Simulation summary

OH on Ta-ended bare θ-TaN(0001), not dissociated, surface concentration 1.12E14 cm-2 by r²SCAN+rVV10 (remark: the surface is metastable, as it has a lower form; at best metastable, as a reacted form is lower in r2SCAN+rVV10) => surface deformation energy 0.07 eV, adsorbate distortion energy 0.01 eV, interaction energy of the deformed adsorbate and surface -5.78 eV, Ec^nl contribution to E_ads -0.15 eV, ΔZPE of adsorption 0.14 eV, largest harmonic wavenumber of the adsorbed species 3785 cm⁻¹